Simulation summary

Bi2BrI2Cl3, sheet by LDA (VWN) (remark: doubtful: it includes the strain energy of another functional's geometry) => energy of mixing from Bi2BrI5 and Bi2BrCl5 as such sheets 4.876 meV/atom